Relaxed structures from a DFT study of AlCl3 adsorbed on Al-terminated Al3Ta(110) precovered with 8.6 F per nm²

They can include metastable forms and reference structures, such as a clean host or a free molecule. Learned potentials proposed many of the starting structures, and made any amorphous part.

A slab (Al66F12Ta18), relaxed in rev-vdW-DF2 with the first 48 atoms held:
96
Lattice="10.8783 0 0 -2.7196 12.8247 0 0 0 27.5" pbc="T T F"
Al 1.36 2.138 6
Al 4.079 2.138 6
Al 6.799 2.138 6
Al 9.518 2.138 6
Al -1.36 6.412 6
Al 1.36 6.412 6
Al 4.079 6.412 6
Al 6.799 6.412 6
Al -1.36 10.687 6
Al 1.36 10.687 6
Al 4.079 10.687 6
Al 6.799 10.687 6
Al 0 0 7.36
Ta 2.72 0 7.36
Al 5.439 0 7.36
Ta 8.159 0 7.36
Ta 0 4.275 7.36
Al 2.72 4.275 7.36
Ta 5.439 4.275 7.36
Al 8.159 4.275 7.36
Al 0 8.55 7.36
Ta 2.72 8.55 7.36
Al 5.439 8.55 7.36
Ta 8.159 8.55 7.36
Al 1.36 2.138 8.72
Al 4.079 2.138 8.72
Al 6.799 2.138 8.72
Al 9.518 2.138 8.72
Al -1.36 6.412 8.72
Al 1.36 6.412 8.72
Al 4.079 6.412 8.72
Al 6.799 6.412 8.72
Al -1.36 10.687 8.72
Al 1.36 10.687 8.72
Al 4.079 10.687 8.72
Al 6.799 10.687 8.72
Ta 0 0 10.079
Al 2.72 0 10.079
Ta 5.439 0 10.079
Al 8.159 0 10.079
Al 0 4.275 10.079
Ta 2.72 4.275 10.079
Al 5.439 4.275 10.079
Ta 8.159 4.275 10.079
Ta 0 8.55 10.079
Al 2.72 8.55 10.079
Ta 5.439 8.55 10.079
Al 8.159 8.55 10.079
Al 4.089 10.679 11.424
Al 6.795 10.675 11.422
Al 1.361 2.143 11.463
Al 9.514 2.114 11.513
Al 4.085 2.153 11.456
Al -1.361 6.421 11.454
Al 1.354 6.421 11.457
Al 4.075 6.437 11.46
Al 6.784 6.44 11.456
Al -1.351 10.699 11.451
Al 1.372 10.704 11.456
Al 6.801 2.115 11.586
Ta 2.746 0.006 12.731
Ta -0.041 4.265 12.749
Ta 2.718 8.561 12.713
Ta 8.158 8.562 12.709
Ta 5.471 12.743 12.743
Ta 5.424 4.332 12.755
Al 8.14 4.325 12.782
Al 5.446 0.007 12.912
Al 2.692 4.304 12.884
Al 0.004 8.565 12.892
Al 5.432 8.607 12.928
Al -2.652 12.788 12.874
Al 4.089 10.702 14.134
Al 6.828 10.676 14.131
Al 4.139 2.123 14.197
Al 1.294 2.153 14.215
Al 1.349 6.422 14.23
Al 4.063 6.443 14.222
Al 6.776 6.499 14.214
Al 9.5 6.456 14.215
Al -1.357 10.658 14.245
Al 1.381 10.671 14.237
F 8.488 1.247 14.53
Al 9.501 2.737 14.631
Al 6.48 3.353 14.883
F 2.721 2.444 15.376
F 8.133 6.137 15.45
F 2.711 6.112 15.464
F -0.017 6.749 15.455
F 5.417 6.837 15.454
F 0.013 10.375 15.474
F 2.76 10.959 15.458
F 8.148 10.965 15.464
F -0.028 1.953 15.587
F 5.457 2.077 15.649
F 8.051 3.271 15.795
